Simulation summary

DFT (r2SCAN) run on Ca2MgNi4Al3 in P-4m2 finished: mean atomic volume = 17.2 Å3/atom